Computed values

am-In2O3, O atom (neighbours In at 2.15 Å (which has 5 O), In at 2.16 Å (6 O), In at 2.25 Å (4 O), In at 2.34 Å (5 O); 2.33 Å from the defect) at an O vacancy (charge 0; the missing O was bonded to 4 In; nearest metals In at 1.7 Å, In at 2.2 Å, In at 2.3 Å, In at 2.6 Å and In at 3.8 Å), broadening width 1 eV, energies corrected to reproduce the experimental peak in ZnO / r2SCAN with a full core hole (remark: not checked against measurements; a learned potential made the glass; it may ionize in a larger cell; includes a lasting rearrangement of the glass) / cross section at the 1st of 3 maxima in the O K-edge NEXAFS spectrum 1.09 Mb / σ_peak (O K-edge, 2nd of 3 peaks) 0.63 Mb / absolute height of the 3rd of 3 oxygen K-edge absorption peaks 0.62 Mb
amorphous In-Ga-O with In:Ga = 2:1, O atom (neighbours Ga at 1.85 Å (which has 5 O), Ga at 1.96 Å (5 O), In at 2.08 Å (5 O)), quenched structure 5, no defects, broadening of 1 eV, energy axis shifted so the ZnO peak matches experiment / LAK with a full core hole on r2SCAN geometries (remark: not checked against measurements; a learned potential made the glass) / cross section at the 1st of 2 maxima in the O K-edge NEXAFS spectrum 1.18 Mb / σ_peak (O K-edge, 2nd of 2 peaks) 0.64 Mb
amorphous In-Ga-Zn oxide (In:Ga:Zn = 2:2:1), O atom (neighbours Ga at 1.87 Å (which has 4 O), Zn at 2.03 Å (4 O), In at 2.26 Å (6 O), In at 2.61 Å (6 O)), defect-free, quenched sample 8, 1 eV broadening, energy scale calibrated to ZnO's measured peak / r2SCAN with a full core hole (remark: not checked against measurements; a learned potential made the glass) / cross section at the 1st of 2 maxima in the O K-edge NEXAFS spectrum 1.15 Mb / σ_peak (O K-edge, 2nd of 2 peaks) 0.90 Mb
amorphous In-Zn oxide (In:Zn = 5:1), O atom (of a hydroxyl; neighbours In at 2.15 Å (which has 5 O), In at 2.23 Å (5 O), In at 2.44 Å (6 O); H at 0.983 Å; 0.98 Å from the defect) at interstitial H (charge +1; as a hydroxyl; nearest metals In at 2.6 Å, In at 2.8 Å, In at 2.9 Å, In at 2.9 Å and In at 3.1 Å), 1 eV broadening, energy scale calibrated to ZnO's measured peak / r2SCAN with half a core hole (remark: not checked against measurements; a learned potential made the glass) / cross section at the 1st of 3 maxima in the O K-edge NEXAFS spectrum 0.72 Mb / σ_peak (O K-edge, 2nd of 3 peaks) 1.42 Mb / absolute height of the 3rd of 3 oxygen K-edge absorption peaks 0.53 Mb
amorphous In-Ga-Zn oxide (In:Ga:Zn = 3:2:1), O atom (neighbours Ga at 1.87 Å (which has 4 O), In at 2.18 Å (6 O), In at 2.28 Å (6 O), In at 2.31 Å (6 O)), defect-free, quenched sample 5, 1 eV broadening, energy scale calibrated to ZnO's measured peak / r2SCAN with half a core hole (remark: not checked against measurements; a learned potential made the glass) / cross section at the 1st of 2 maxima in the O K-edge NEXAFS spectrum 1.26 Mb / σ_peak (O K-edge, 2nd of 2 peaks) 1.00 Mb
amorphous In-Ga-Zn-O (In:Ga:Zn = 2:1:3), O atom (neighbours Zn at 1.90 Å (which has 4 O), Zn at 1.93 Å (4 O), In at 2.11 Å (6 O)), quenched structure 4, no defects, broadening of 1 eV, energy axis shifted so the ZnO peak matches experiment / r2SCAN with half a core hole (remark: not checked against measurements; a learned potential made the glass) / cross section at the 1st of 3 maxima in the O K-edge NEXAFS spectrum 0.85 Mb / σ_peak (O K-edge, 2nd of 3 peaks) 1.08 Mb / absolute height of the 3rd of 3 oxygen K-edge absorption peaks 0.41 Mb
amorphous Ga-Zn-O with Ga:Zn = 1:2, O atom (neighbours Ga at 1.82 Å (which has 4 O), Ga at 1.89 Å (4 O), Ga at 1.91 Å (4 O); 2.5 Å from the defect) at an O vacancy (charge +2; the missing O was bonded to 2 Ga and 2 Zn; nearest metals Zn at 2.1 Å, Ga at 2.2 Å, Ga at 2.5 Å, Zn at 2.6 Å and Zn at 3.1 Å), broadening width 1 eV, energies corrected to reproduce the experimental peak in ZnO / LAK with a full core hole on r2SCAN geometries (remark: not checked against measurements; a learned potential made the glass; includes a lasting rearrangement of the glass) / cross section at the 1st of 2 maxima in the O K-edge NEXAFS spectrum 1.20 Mb / σ_peak (O K-edge, 2nd of 2 peaks) 0.56 Mb
amorphous In-Ga-O with In:Ga = 1:5, O atom (neighbours Ga at 1.82 Å (which has 4 O), Ga at 1.97 Å (5 O), In at 2.19 Å (5 O)), quenched structure 4, no defects, broadening of 1 eV, energy axis shifted so the ZnO peak matches experiment / r2SCAN with half a core hole (remark: not checked against measurements; a learned potential made the glass) / cross section at the 1st of 4 maxima in the O K-edge NEXAFS spectrum 0.75 Mb / σ_peak (O K-edge, 2nd of 4 peaks) 1.15 Mb / absolute height of the 3rd of 4 oxygen K-edge absorption peaks 0.99 Mb / σ_abs at the 4th of 4 O K-edge maxima 0.47 Mb
amorphous In-Ga-Zn-O (In:Ga:Zn = 2:3:1), O atom (neighbours Ga at 1.86 Å (which has 4 O), In at 2.05 Å (5 O), Ga at 2.23 Å (5 O)), quenched structure 6, no defects, broadening of 1 eV, energy axis shifted so the ZnO peak matches experiment / r2SCAN with half a core hole (remark: not checked against measurements; a learned potential made the glass) / cross section at the 1st of 3 maxima in the O K-edge NEXAFS spectrum 1.03 Mb / σ_peak (O K-edge, 2nd of 3 peaks) 1.03 Mb / absolute height of the 3rd of 3 oxygen K-edge absorption peaks 0.41 Mb
amorphous In-Ga-Zn-O (In:Ga:Zn = 4:1:1), O atom (neighbours Ga at 1.92 Å (which has 4 O), In at 2.13 Å (6 O), In at 2.30 Å (6 O), In at 2.34 Å (6 O)), quenched structure 6, no defects, broadening of 1 eV, energy axis shifted so the ZnO peak matches experiment / r2SCAN with a full core hole (remark: not checked against measurements; a learned potential made the glass) / cross section at the 1st of 2 maxima in the O K-edge NEXAFS spectrum 1.33 Mb / σ_peak (O K-edge, 2nd of 2 peaks) 0.88 Mb
amorphous Ga-Zn-O with Ga:Zn = 5:1, O atom (neighbours Ga at 1.82 Å (which has 4 O), Ga at 1.91 Å (5 O), Ga at 2.01 Å (6 O)), quenched structure 7, no defects, broadening of 1 eV, energy axis shifted so the ZnO peak matches experiment / r2SCAN with a full core hole (remark: not checked against measurements; a learned potential made the glass) / cross section at the 1st of 2 maxima in the O K-edge NEXAFS spectrum 1.07 Mb / σ_peak (O K-edge, 2nd of 2 peaks) 1.01 Mb
amorphous In-Ga-Zn oxide (In:Ga:Zn = 2:1:1), O atom (neighbours In at 2.15 Å (which has 5 O), In at 2.23 Å (5 O), In at 2.27 Å (6 O), In at 2.27 Å (6 O)), defect-free, quenched sample 7, 1 eV broadening, energy scale calibrated to ZnO's measured peak / r2SCAN with a full core hole (remark: not checked against measurements; a learned potential made the glass) / cross section at the 1st of 3 maxima in the O K-edge NEXAFS spectrum 1.14 Mb / σ_peak (O K-edge, 2nd of 3 peaks) 0.77 Mb / absolute height of the 3rd of 3 oxygen K-edge absorption peaks 0.70 Mb
amorphous In-Ga-Zn-O (In:Ga:Zn = 3:1:2), O atom (of a hydroxyl; neighbours In at 2.12 Å (which has 5 O), In at 2.14 Å (5 O); H at 0.981 Å; 0.98 Å from the defect) at interstitial H (charge +1; as a hydroxyl; nearest metals In at 2.6 Å, In at 2.7 Å, In at 2.7 Å, Zn at 2.9 Å and Ga at 3.0 Å), broadening width 1 eV, energies corrected to reproduce the experimental peak in ZnO / r2SCAN with half a core hole (remark: not checked against measurements; a learned potential made the glass; the structure isn't a minimum in HSE06) / cross section at the 1st of 3 maxima in the O K-edge NEXAFS spectrum 0.74 Mb / σ_peak (O K-edge, 2nd of 3 peaks) 1.32 Mb / absolute height of the 3rd of 3 oxygen K-edge absorption peaks 0.49 Mb
amorphous Ga-Zn-O with Ga:Zn = 1:1, O atom (neighbours Ga at 1.85 Å (which has 4 O), Ga at 1.96 Å (5 O), Zn at 2.03 Å (4 O)), quenched structure 4, no defects, broadening of 1 eV, energy axis shifted so the ZnO peak matches experiment / r2SCAN with half a core hole (remark: not checked against measurements; a learned potential made the glass) / cross section at the 1st of 2 maxima in the O K-edge NEXAFS spectrum 1.30 Mb / σ_peak (O K-edge, 2nd of 2 peaks) 0.37 Mb
amorphous In-Zn-O with In:Zn = 1:1, O atom (of a hydroxyl; neighbours Zn at 2.03 Å (which has 4 O), In at 2.22 Å (6 O), In at 2.41 Å (5 O); H at 0.980 Å; 0.98 Å from the defect) at interstitial H (charge +1; as a hydroxyl; nearest metals In at 2.4 Å, Zn at 2.4 Å, In at 2.7 Å, Zn at 2.7 Å and In at 2.7 Å), broadening width 1 eV, energies corrected to reproduce the experimental peak in ZnO / r2SCAN with a full core hole (remark: not checked against measurements; a learned potential made the glass) / cross section at the 1st of 2 maxima in the O K-edge NEXAFS spectrum 1.16 Mb / σ_peak (O K-edge, 2nd of 2 peaks) 0.89 Mb
amorphous In-Zn-O with In:Zn = 2:1, O atom (neighbours Zn at 2.01 Å (which has 4 O), In at 2.03 Å (4 O), In at 2.17 Å (6 O), In at 2.23 Å (6 O); 3.92 Å from the defect) at an O vacancy (charge +2; the missing O was bonded to 3 In and 1 Zn; nearest metals In at 2.3 Å, Zn at 2.4 Å, In at 2.7 Å, In at 2.8 Å and In at 3.0 Å), broadening width 1 eV, energies corrected to reproduce the experimental peak in ZnO / r2SCAN with half a core hole (remark: not checked against measurements; a learned potential made the glass; includes a lasting rearrangement of the glass) / cross section at the 1st of 3 maxima in the O K-edge NEXAFS spectrum 0.95 Mb / σ_peak (O K-edge, 2nd of 3 peaks) 1.01 Mb / absolute height of the 3rd of 3 oxygen K-edge absorption peaks 0.86 Mb
amorphous In-Zn oxide (In:Zn = 1:2), O atom (of a hydroxyl; neighbours Zn at 2.02 Å (which has 4 O), In at 2.15 Å (6 O), In at 2.26 Å (6 O); H at 1.003 Å; 1.0 Å from the defect) at interstitial H (charge +1; as a hydroxyl; nearest metals Zn at 2.2 Å, Zn at 2.5 Å, In at 2.6 Å, In at 2.6 Å and In at 2.8 Å), 1 eV broadening, energy scale calibrated to ZnO's measured peak / r2SCAN with a full core hole (remark: not checked against measurements; a learned potential made the glass) / cross section at the 1st of 2 maxima in the O K-edge NEXAFS spectrum 0.70 Mb / σ_peak (O K-edge, 2nd of 2 peaks) 1.51 Mb
amorphous In-Ga oxide (In:Ga = 3:1), O atom (neighbours Ga at 1.86 Å (which has 4 O), Ga at 2.09 Å (6 O), In at 2.19 Å (6 O), In at 2.40 Å (6 O)), defect-free, quenched sample 6, rearranged to a lower form, 1 eV broadening, energy scale calibrated to ZnO's measured peak / LAK with a full core hole on r2SCAN geometries (remark: not checked against measurements; a learned potential made the glass) / cross section at the 1st of 6 maxima in the O K-edge NEXAFS spectrum 0.75 Mb / σ_peak (O K-edge, 2nd of 6 peaks) 0.75 Mb / absolute height of the 3rd of 6 oxygen K-edge absorption peaks 0.79 Mb / σ_abs at the 4th of 6 O K-edge maxima 0.91 Mb / σ_abs at the 5th of 6 O K-edge maxima 0.52 Mb / σ_abs at the 6th of 6 O K-edge maxima 0.38 Mb
amorphous Ga-Zn-O with Ga:Zn = 2:1, O atom (neighbours Ga at 1.86 Å (which has 4 O), Ga at 1.87 Å (4 O), Zn at 1.98 Å (4 O); 2.4 Å from the defect) at an O vacancy (charge +2; the missing O was bonded to 2 Ga and 1 Zn; nearest metals Zn at 1.7 Å, Ga at 2.2 Å, Ga at 2.6 Å, Ga at 3.1 Å and Zn at 3.1 Å), broadening width 1 eV, energies corrected to reproduce the experimental peak in ZnO / r2SCAN with a full core hole (remark: not checked against measurements; a learned potential made the glass; includes a lasting rearrangement of the glass) / maximum cross section σ_max of the sole O K-edge absorption peak 1.46 Mb
amorphous InGaZnO4 generated with a cooling rate of 270 K/ps, O atom (neighbours Ga at 1.90 Å (which has 4 O), Zn at 1.97 Å (4 O), In at 2.24 Å (5 O), In at 2.28 Å (6 O)), quenched structure 8, no defects, broadening of 1 eV, energy axis shifted so the ZnO peak matches experiment / LAK with a full core hole on r2SCAN geometries (remark: not checked against measurements; a learned potential made the glass) / cross section at the 1st of 2 maxima in the O K-edge NEXAFS spectrum 1.29 Mb / σ_peak (O K-edge, 2nd of 2 peaks) 0.80 Mb
amorphous In-Ga-Zn-O (In:Ga:Zn = 1:4:1), O atom (neighbours Ga at 1.83 Å (which has 4 O), Ga at 1.97 Å (5 O), In at 2.16 Å (5 O); 3.82 Å from the defect) at an O vacancy (charge 0; the missing O was bonded to 1 Ga and 2 Zn; nearest metals Zn at 1.5 Å, Ga at 1.7 Å, Zn at 1.9 Å, Ga at 3.2 Å and In at 3.6 Å), broadening width 1 eV, energies corrected to reproduce the experimental peak in ZnO / r2SCAN with a full core hole (remark: not checked against measurements; a learned potential made the glass; includes a lasting rearrangement of the glass) / cross section at the 1st of 3 maxima in the O K-edge NEXAFS spectrum 1.11 Mb / σ_peak (O K-edge, 2nd of 3 peaks) 1.04 Mb / absolute height of the 3rd of 3 oxygen K-edge absorption peaks 0.74 Mb
amorphous In-Zn-O with In:Zn = 1:5, O atom (neighbours Zn at 2.02 Å (which has 4 O), Zn at 2.04 Å (5 O), Zn at 2.05 Å (4 O), In at 2.20 Å (6 O), Zn at 2.28 Å (5 O)), quenched structure 5, no defects, broadening of 1 eV, energy axis shifted so the ZnO peak matches experiment / r2SCAN with a full core hole (remark: not checked against measurements; a learned potential made the glass) / cross section at the 1st of 2 maxima in the O K-edge NEXAFS spectrum 1.06 Mb / σ_peak (O K-edge, 2nd of 2 peaks) 1.18 Mb
amorphous In-Ga-Zn-O (In:Ga:Zn = 1:3:2), O atom (neighbours Ga at 1.86 Å (which has 4 O), Ga at 1.92 Å (4 O), Ga at 1.95 Å (3 O); 2.98 Å from the defect) at an O vacancy (charge 0; the missing O was bonded to 2 Ga and 1 Zn; nearest metals Ga at 1.6 Å, Ga at 1.7 Å, Zn at 1.8 Å, Ga at 3.7 Å and Zn at 3.9 Å), broadening width 1 eV, energies corrected to reproduce the experimental peak in ZnO / r2SCAN with half a core hole (remark: not checked against measurements; a learned potential made the glass) / cross section at the 1st of 3 maxima in the O K-edge NEXAFS spectrum 0.91 Mb / σ_peak (O K-edge, 2nd of 3 peaks) 1.32 Mb / absolute height of the 3rd of 3 oxygen K-edge absorption peaks 0.47 Mb
am-Ga2O3, O atom (neighbours Ga at 1.83 Å (which has 4 O), Ga at 1.89 Å (5 O), Ga at 2.01 Å (6 O)), quenched structure 6, no defects, broadening of 1 eV, energy axis shifted so the ZnO peak matches experiment / r2SCAN with half a core hole (remark: not checked against measurements; a learned potential made the glass) / cross section at the 1st of 3 maxima in the O K-edge NEXAFS spectrum 1.11 Mb / σ_peak (O K-edge, 2nd of 3 peaks) 1.05 Mb / absolute height of the 3rd of 3 oxygen K-edge absorption peaks 1.15 Mb